DFT results

We ran DFT (r2SCAN) on Ba₂CaRuSb₃ (No. 2) and found that its crystallographic density D_x is 5.62 g/cc, its formation energy ΔE_cp relative to the most competing phases is 98 meV atom⁻¹, its cohesive energy of the solid is 3.80 eV atom⁻¹ and its N(E_F) is 0.17 per eV per atom.
When CaCu₂O₂ (No. 141) is calculated with DFT (r2SCAN), the crystallographic density D_x is 5.07 g/cc, the formation energy ΔE_cp relative to the most competing phases is 71 meV atom⁻¹ and the cohesive energy of the solid is 4.65 eV atom⁻¹.
We ran r2SCAN+U on Cu3Co9O16 (P-4) and found that its crystallographic density D_x is 5.99 g/cc and its formation energy ΔE_cp relative to the most competing phases is 80 meV atom⁻¹.
When Pd2VSe6 (P-3m1) is calculated with DFT (r2SCAN), the crystallographic density D_x is 5.97 g/cc, the formation energy ΔE_cp relative to the most competing phases is 48 meV atom⁻¹, the cohesive energy of the solid is 3.57 eV atom⁻¹ and the N(E_F) is 0.19 per eV per atom.
We ran r2SCAN+rVV10 on YReNSeF₂ (No. 12) and found that its crystallographic density D_x is 6.74 g/cc, its formation energy ΔE_cp relative to the most competing phases is 84 meV atom⁻¹ and its cohesive energy of the solid is 5.93 eV atom⁻¹.
When TiMn₂ (No. 63) is calculated with DFT (r2SCAN), the crystallographic density D_x is 6.19 g/cc, the formation energy ΔE_cp relative to the most competing phases is 30 meV atom⁻¹, the cohesive energy of the solid is 3.82 eV atom⁻¹ and the N(E_F) is 0.63 per eV per atom.
We ran r2SCAN+rVV10 on Mg₂CdBi₂ (No. 164) and found that its crystallographic density D_x is 6.78 g/cc, its formation energy ΔE_cp relative to the most competing phases is 69 meV atom⁻¹, its cohesive energy of the solid is 2.15 eV atom⁻¹ and its N(E_F) is 0.17 per eV per atom.
When CoO₂ (No. 122) is calculated with r2SCAN+U, the crystallographic density D_x is 2.63 g/cc.
When Co4SbTe3 (P63/mmc) (no spin) is calculated with DFT (r2SCAN), the crystallographic density D_x is 9.04 g/cc, the cohesive energy of the solid is 3.47 eV atom⁻¹ and the N(E_F) is 0.672 per eV per atom.
We ran r2SCAN+U+rVV10 on Ni₂SnO₅ (No. 10) and found that its crystallographic density D_x is 5.88 g/cc and its formation energy ΔE_cp relative to the most competing phases is 50 meV atom⁻¹.
We ran DFT (r2SCAN) on CoNi₂Ge₂ (No. 62) and found that its crystallographic density D_x is 8.63 g/cc, its formation energy ΔE_cp relative to the most competing phases is 11 meV atom⁻¹, its cohesive energy of the solid is 4.56 eV atom⁻¹ and its N(E_F) is 0.41 per eV per atom.
When double perovskite NiMnIn₂O₆ is calculated with r2SCAN+U, the crystallographic density D_x is 7.00 g/cc and the formation energy ΔE_cp relative to the most competing phases is 43 meV atom⁻¹.
We ran r2SCAN+rVV10 on BiGeS₄ (No. 15) and found that its crystallographic density D_x is 4.79 g/cc, its formation energy ΔE_cp relative to the most competing phases is 69 meV atom⁻¹ and its cohesive energy of the solid is 3.47 eV atom⁻¹.
When W₂Te₃ (No. 2) is calculated with r2SCAN+rVV10, the crystallographic density D_x is 9.36 g/cc, the formation energy ΔE_cp relative to the most competing phases is 57 meV atom⁻¹, the cohesive energy of the solid is 4.91 eV atom⁻¹ and the N(E_F) is 0.47 per eV per atom.
When NaCoTaO4 (P1) is calculated with r2SCAN+U, the crystallographic density D_x is 6.88 g/cc and the formation energy ΔE_cp relative to the most competing phases is 44 meV atom⁻¹.
When CaSc2O4 (Pnma) is measured, the density is 3.89 g/cm³. We ran DFT (r2SCAN) on CaSc₂O₄ (No. 63) and found that its crystallographic density D_x is 3.89 g/cc, its formation energy ΔE_cp relative to the most competing phases is 16 meV atom⁻¹ and its cohesive energy of the solid is 6.75 eV atom⁻¹.
When MoCoP2 (P63/mmc) is calculated with DFT (r2SCAN), the crystallographic density D_x is 6.90 g/cc, the formation energy ΔE_cp relative to the most competing phases is -13 meV atom⁻¹, the cohesive energy of the solid is 4.89 eV atom⁻¹ and the N(E_F) is 0.46 per eV per atom.
We ran r2SCAN+rVV10 on BeSi₂Sb₂ (No. 51) and found that its crystallographic density D_x is 4.42 g/cc, its formation energy ΔE_cp relative to the most competing phases is 46 meV atom⁻¹, its cohesive energy of the solid is 3.78 eV atom⁻¹ and its N(E_F) is 0.07 per eV per atom.
When Cs4TiO4 (P-421c) is calculated with r2SCAN+U, the crystallographic density D_x is 4.61 g/cc.
When VCo₄Be₂₀Al₅ (No. 82) is calculated with DFT (r2SCAN), the crystallographic density D_x is 3.69 g/cc, the formation energy ΔE_cp relative to the most competing phases is 41 meV atom⁻¹, the cohesive energy of the solid is 4.18 eV atom⁻¹ and the N(E_F) is 0.21 per eV per atom.
We ran DFT (r2SCAN) on Ba₂MnAlN₃ (No. 2) and found that its crystallographic density D_x is 5.53 g/cc, its formation energy ΔE_cp relative to the most competing phases is 132 meV atom⁻¹ and its cohesive energy of the solid is 4.49 eV atom⁻¹.
When Mo₃Ge₂ (No. 213) is calculated with DFT (r2SCAN), the crystallographic density D_x is 9.37 g/cc, the formation energy ΔE_cp relative to the most competing phases is 465 meV atom⁻¹, the cohesive energy of the solid is 4.62 eV atom⁻¹ and the N(E_F) is 1.01 per eV per atom.
Experiment gives Zr2S5 (phase not stated) a density of 4.1 g/cm³. We ran r2SCAN+rVV10 on Zr₂S₅ (No. 12) and found that its crystallographic density D_x is 3.76 g/cc, its formation energy ΔE_cp relative to the most competing phases is 23 meV atom⁻¹ and its cohesive energy of the solid is 5.48 eV atom⁻¹.
We ran DFT (r2SCAN) on TiMnFe₄ (No. 216) and found that its crystallographic density D_x is 7.01 g/cc, its formation energy ΔE_cp relative to the most competing phases is -8 meV atom⁻¹, its cohesive energy of the solid is 4.55 eV atom⁻¹ and its N(E_F) is 0.43 per eV per atom.
When SiTeS₄ (No. 1) is calculated with r2SCAN+rVV10, the crystallographic density D_x is 2.82 g/cc.
When Ni3HfO5 (P3) is calculated with r2SCAN+U, the crystallographic density D_x is 7.69 g/cc and the formation energy ΔE_cp relative to the most competing phases is 70 meV atom⁻¹.
We ran r2SCAN+rVV10 on ordered Ba₀.₂₅Sr₀.₇₅AgBi (No. 164) and found that its crystallographic density D_x is 7.62 g/cc, its formation energy ΔE_cp relative to the most competing phases is 0 meV atom⁻¹, its cohesive energy of the solid is 3.30 eV atom⁻¹ and its N(E_F) is 0.01 per eV per atom.
We ran r2SCAN+rVV10 on La2SbO5 (P-1) and found that its crystallographic density D_x is 6.39 g/cc and its formation energy ΔE_cp relative to the most competing phases is 77 meV atom⁻¹.
When BaWF8 (P21/c) is calculated with DFT (r2SCAN), the crystallographic density D_x is 5.25 g/cc, the formation energy ΔE_cp relative to the most competing phases is -20 meV atom⁻¹ and the cohesive energy of the solid is 5.00 eV atom⁻¹.
We ran DFT (r2SCAN) on Mo₅Si₂ (No. 141) and found that its crystallographic density D_x is 8.45 g/cc, its formation energy ΔE_cp relative to the most competing phases is 332 meV atom⁻¹, its cohesive energy of the solid is 5.37 eV atom⁻¹ and its N(E_F) is 0.51 per eV per atom.
We ran r2SCAN+rVV10 on YAlAs₂ (No. 14) and found that its crystallographic density D_x is 4.62 g/cc, its formation energy ΔE_cp relative to the most competing phases is 243 meV atom⁻¹ and its cohesive energy of the solid is 4.53 eV atom⁻¹.
When Rb2CrCl5·H2O (Pnma) is calculated with r2SCAN+U, the crystallographic density D_x is 2.81 g/cc and the formation energy ΔE_cp relative to the most competing phases is -23 meV atom⁻¹.